crystal  case  theory  remark  result
baddeleyite-type HfO2  C–La defect pair (C(O)–La(Hf)), oxygen site having 3 hafnium neighbours, mean distance 2.08 Å, excess of spin-up over spin-down worth 0 μB at charge +3 and 1 μB at charge +2  DFT-HSE06  it has rearranged away from the named sites; such values missed their lab check  FWHM at 0 K of the luminescence from electron capture by a centre of charge +3 0.52 eV
Si  Te–C defect pair (Te(Si)–C(i)), spin-polarized, total moment 1 μB at charge state +1 and 0 μB at charge state 0  DD-r²SCAN  such values missed their lab check  FWHM at 0 K of the luminescence from electron capture by a centre of charge +1 0.12 eV; free-to-bound emission linewidth at 0 K (hole capture in charge state 0) 0.12 eV